Calculated properties

We ran r²SCAN on AgPS [Pnma] (+2.4% biaxial strain in the (001) plane, other dimensions held) and found that its ΔE vs. the undeformed cell is 9.244 meV/atom and its mean in-plane stress (negative in compression) is 2.776 GPa.
When ordered AlAs$_{0.5}$Sb$_{0.5}$ [P-4m2, #115] (-1.5% axial strain along [110] at fixed cross-section) is calculated with GAM, the ΔE vs. the undeformed cell is 1.781 meV/atom and the uniaxial normal stress (compression negative) is -1.301 GPa.